Simulation summary

We ran r2SCAN+rVV10 on In4AsP3 (Amm2) and found that its B0 is 68 GPa.
When Ca2 In1 La1 (No. 123) is calculated with r2SCAN, the B0 is 32 GPa.